crystal & space group & case & method & result \\
\hline
monoclinic Mn2Na3SbO6 & C2/m & V_Mn^0 center, calculated in a cell of 48 atoms & PBEsol+DMFT & maximum dynamically screened moment of a d shell in the paramagnetic state 4.855 μ_B; maximum equal-time d-shell moment 4.869 μ_B \\
Ca2Co3O8 & C2/m & - & PBEsol+DMFT & maximum dynamically screened moment of a d shell in the paramagnetic state 0.981 μ_B; maximum equal-time d-shell moment 1.558 μ_B \\
Ti2WSi2 & P4/mbm & - & PBEsol+DMFT & maximum dynamically screened moment of a d shell in the paramagnetic state 0.083 μ_B; maximum equal-time d-shell moment 1.609 μ_B; quasiparticle mass enhancement factor m*/mb 1.081 \\
orthorhombic ReMo2TaSe8 & Pmm2 & - & PBEsol+DMFT & maximum dynamically screened moment of a d shell in the paramagnetic state 0.139 μ_B; maximum equal-time d-shell moment 1.764 μ_B \\